crystal & symmetry & system & theory & remark & A(⁹¹Zr) principal value (smallest in magnitude) [MHz] & ⁹¹Zr hyperfine interaction tensor eigenvalue of second-largest magnitude [MHz] & ⁹¹Zr hyperfine interaction tensor eigenvalue of greatest magnitude [MHz] \\
\hline
ordered Hf0.5Zr0.5O2 & Pc, monoclinic & oxygen self-interstitial, polar orthorhombic phase, Hf and Zr in alternate (001) planes, charge -1, spin 1/2, about C1 symmetry, nucleus: Zr with 8 O at 2.07 to 2.51 Å, 2.11 Å from the atom with the most spin & HSE & this charge is never the stable one; the isotropic part is numerically unsure by about 3 MHz; the isotropic part lacks core polarization & 13.3 & 15.7 & 15.9 \\
m-ZrO2 & - & zirconium monovacancy, charge -3, spin 1/2, about C1 symmetry, nucleus: Zr with 7 O at 2.06 to 2.28 Å, 4.08 Å from the atom with the most spin & HSE & this charge is never the stable one; the isotropic part is numerically unsure by about 3 MHz; the isotropic part lacks core polarization & -7.63 & -7.81 & -16.3 \\
ZrSiO4 & I41/amd & vacancy of Si, charge -1, spin 1/2, about C1 symmetry, nucleus: Zr with 8 O at 2.10 to 2.28 Å, 3.1 Å from the atom with the most spin & HSE & the state is in doubt; the isotropic part is numerically unsure by about 3 MHz; the isotropic part lacks core polarization & 2.10 & 3.79 & 4.03 \\